orthorhombic HfSn₂S₄ (space group Pbam) was studied in r2SCAN+rVV10, where its density equals 4.93 g/cm³, its energy above competing phases equals 31 meV/atom and its cohesive energy equals 4.75 eV/atom.

CdI (space group R3m) was studied in r2SCAN+rVV10, where its density equals 5.38 g/cm³, its energy above competing phases equals 54 meV/atom and its cohesive energy equals 1.87 eV/atom.

GeAs2Te4 (space group R-3m) was studied in r2SCAN+D4, where its density equals 6.29 g/cm³ and its energy above competing phases equals 32 meV/atom. In experiments on it, the density is 6.26 g/cm³ (trigonal, X-ray density).

Within HSE06 hybrid DFT, tetragonal ZnGe₃As₂ (space group I4̄m2) is found to have a density of 5.24 g/cm³ and an energy above competing phases of 28 meV/atom.

orthorhombic Cs₄Mg₃Br₂Cl₈ (space group Cmce) was studied in r2SCAN meta-GGA, where its density equals 3.28 g/cm³, its energy above competing phases equals 3 meV/atom and its cohesive energy equals 3.44 eV/atom.

monoclinic LaSmTa₂O₈ (space group P2) was studied in r2SCAN meta-GGA, where its density equals 8.10 g/cm³ and its energy above competing phases equals 7 meV/atom.

rhombohedral KNaSb₂O₆ (space group R3̄) was studied in r2SCAN meta-GGA, where its density equals 4.71 g/cm³, its energy above competing phases equals 6 meV/atom and its cohesive energy equals 4.19 eV/atom.

monoclinic HfV₃O₉ (space group Cc) was studied in r2SCAN+U, where its density equals 3.61 g/cm³ and its energy above competing phases equals 51 meV/atom.

CrRhF6 (space group R-3) was studied in r2SCAN+U, where its density equals 4.80 g/cm³ and its energy above competing phases equals 15 meV/atom.

triclinic Zr₆MnFeCo₉ZnSn₆ (space group P1) was studied in r2SCAN meta-GGA, where its density equals 8.00 g/cm³, its energy above competing phases equals 137 meV/atom, its cohesive energy equals 4.66 eV/atom and its states at Fermi level equals 0.52 per eV per atom.

Within r2SCAN+rVV10, trigonal NaLi₁₁P₄ (space group P3m1) is found to have a density of 1.52 g/cm³, an energy above competing phases of 13 meV/atom and a cohesive energy of 2.82 eV/atom.

Within r2SCAN+U, hexagonal AgCuO₂ (space group P6₃/mmc) is found to have a density of 7.21 g/cm³ and an energy above competing phases of 25 meV/atom.